Computed values

When the (10-10) facet of strontium nickel silicide (SrNiSi2) (space group R-3m) (5.6 Å thick film) is calculated with HSE06 (remark: doubtful), the work function φ is 3.50 eV.

When the (010) facet of magnesium rhodium silicide (Mg5Rh6Si) (space group Cmmm) (6.4 Å thick film) is calculated with PBEsol, the work function φ is 4.20 eV.

When K3NbO2SeS (space group Cm) is calculated with rMS-RPBEl (remark: doubtful), the electron effective mass is 1.71 m_e.

When neutral indium on the yttrium site (next to 6 In, 3 Pd and 5 Rh) in intermetallic Y2Rh3PdIn2 (space group P3m1) (32-atom host supercell) is calculated with r2SCAN, the density of states within about 0.4 eV of the Fermi energy is 0.561 states/eV per atom.

When a manganese substitutional on rhodium in potassium rhodium selenide (KRhSe2) (space group R3m) (x_Mn = 14.3%) is calculated with optB88-vdW, the net spin magnetisation per cell is 4 μ_B and the largest atomic spin magnetic moment is 3.783 μ_B.

When intermetallic HfTiNbSn (space group P4mm) is calculated with r2SCAN, the formation energy from the elements is -0.28 eV atom⁻¹.

We ran PBEsol on the intermetallic MnCoPt2Ni2(001) surface (space group P2/m) (12.7 Å thick film) and found that its density of states within about 0.2 eV of the Fermi energy is 1.090 states/eV per atom, its spin polarization ratio near the Fermi energy is -8.25 % and its largest atomic spin magnetic moment is 3.300 μ_B.

We ran HSE06 on the Sc4SiSe3(100) surface (space group I4/mmm) (13.5 Å thick film) and found that its computed bandgap energy is 0.00 eV.

We ran HSE06 on the intermetallic Sr2CaAg3(11-20) surface (space group P-3m1) (8.0 Å thick film) (remark: doubtful: it includes the strain energy of another functional's geometry) and found that its surface energy is 0.51 J/m².

When the (110) surface of TiPtAu (space group I4mm) (11.8 Å film) is calculated with HISS+SOC, the density of states within about 0.2 eV of the Fermi energy is 0.362 states/eV per atom.

When Sn6SiGe3 (space group Imm2) is calculated with PBEsol, the formation energy from the elements is 0.08 eV atom⁻¹.

We ran rVV10 on a 2D sheet of HgTeSe2 (space group C2/m) (number of layers: 3) and found that its valence band maximum below the vacuum level is 5.05 eV.

When the Ag3Br2Cl2(110) surface (space group P-1) (9.2 Å thick film) is calculated with PBEsol, the surface energy is 0.18 J/m².

We ran rev-vdW-DF2 on a 2D sheet of ZrPtSe2Te2 (space group Cm) (1-layer slab) and found that its formation energy from the elements is -0.63 eV atom⁻¹.

When Sc4HfN5 (space group Immm) is calculated with GAM (remark: doubtful: it includes the strain energy of another functional's geometry), the formation energy from the elements is -1.28 eV atom⁻¹.

When a neutral tin monovacancy in Si3Ge2Sn (space group I-4m2) (30-site supercell, all Δμ = 0 relative to the elemental phases) is calculated with PBEsol, the defect formation enthalpy ΔHf is 1.21 eV.